Within transition-state theory on r2SCAN+rVV10, the reaction O-H* + Ge2H6 → O-GeH3* + GeH4 on amorphous HfO2 with 6.7 OH per nm² (1.19 nm² cell, gas at 10 Pa) (remark: not checked against measurements; one patch of a glass that a learned potential made) is found to have an Arrhenius-form activation energy for release of the gaseous product from the surface at 250 °C of 0.32 eV, a log10 of the pre-exponential of the product desorption step in s⁻¹ at 250 °C of 14.0 and a log10(k_des/s⁻¹) of the gaseous product at 250 °C of 10.9.